LDA gives Sn replacing Sb in rubidium potassium sodium antimonide (RbKNaSb) (F-43m) (substitution level 1/8) a net spin moment of the cell of 1 μB and a largest spin moment on one atom of 0.505 μB.

r²SCAN+D3(BJ) predicts that Si replacing O in cubic antiperovskite Ca3GeO (substitution level 1/8) (remark: doubtful: the moment doesn't fit the electron count, so bands are partly filled on this k-mesh) has a net spin moment of the cell of 1.229 μB and a largest spin moment on one atom of 0.310 μB.

PBEsol gives Ga replacing Si (6-fold site) in HfGe2Si3N8 (C2/m) (substitution level 1/6) (remark: doubtful) a net spin moment of the cell of 0.000 μB and a largest spin moment on one atom of 0.000 μB.

optPBE-vdW gives Cs6Na3Ir3O2Cl16 (P1) (middle pair) a net spin moment of the cell of 2 μB and a largest spin moment on one atom of 0.426 μB.

r²SCAN predicts that P replacing O in magnesium orthogermanate (Fd-3m) (substitution level 1/32) has a net spin moment of the cell of 1 μB and a largest spin moment on one atom of 0.390 μB.

r²SCAN predicts that a neutral Cd vacancy in Cd2Zn2SSe3 (Amm2) (32-atom cell) (remark: doubtful: the moment doesn't fit the electron count, so bands are partly filled on this k-mesh) has a net spin moment of the cell of 0.875 μB and a largest spin moment on one atom of 0.212 μB.

optB86b-vdW predicts that Fe substituting for Mn (8-fold site) in Ti2WMn3 (P4/mmm) (8.33% Fe) has a net spin moment of the cell of 0.086 μB and a largest spin moment on one atom of 0.028 μB.

rVV10 predicts that the neutral Tl vacancy in sodium thallium indium sulfide (Na2TlInS4) (P2/m) (calculated in a cell of 32 atoms) has a net spin moment of the cell of 2.99 μB and a largest spin moment on one atom of 0.233 μB.

r²SCAN predicts that Ni substituting for Zn in chalcopyrite ZnSiP2 (I-42d) (1 in 8) (remark: doubtful: the moment doesn't fit the electron count, so bands are partly filled on this k-mesh) has a net spin moment of the cell of 1.88 μB and a largest spin moment on one atom of 0.959 μB.

PBEsol predicts that Si substituting for P (next to 4 Al) in In2Al5P3As4 (R3m) (1 in 9) (remark: doubtful: it relaxed to a cell whose proportions differ from the given one's by over 8%) has a net spin moment of the cell of 0.961 μB and a largest spin moment on one atom of 0.132 μB.

r²SCAN+D3(BJ) gives the neutral Ga vacancy (site 2 of 8) in Ga8As7Sb (Pm) (calculated in a cell of 32 atoms) (remark: doubtful: the moment doesn't fit the electron count, so bands are partly filled on this k-mesh) a net spin moment of the cell of 0.778 μB and a largest spin moment on one atom of 0.115 μB.

r²SCAN predicts that In substituting for Hf (site 1 of 3) in Hf3SnO8 (P2) (1 in 6) has a net spin moment of the cell of 1 μB and a largest spin moment on one atom of 0.142 μB.

r²SCAN+D3(BJ) gives neutral S on the Ag site in cesium magnesium silver sulfide (CsMgAgS2) (Cmme) (calculated in a cell of 30 atoms) a net spin moment of the cell of 1 μB and a largest spin moment on one atom of 0.301 μB.

r²SCAN+rVV10 predicts that W replacing Hf in orthorhombic-II hafnium(IV) oxide (substitution level 1/8) has a net spin moment of the cell of 2 μB and a largest spin moment on one atom of 1.021 μB.

HSE06 gives Te replacing Cl (site 2 of 3) in technetium(III) chloride (R-3m) (substitution level 1/18) a net spin moment of the cell of 1 μB and a largest spin moment on one atom of 1.554 μB.

HSE06 gives a neutral H interstitial in FeCo2PtN (P4/mmm) (30-atom cell) a net spin moment of the cell of 41.9 μB and a largest spin moment on one atom of 3.236 μB.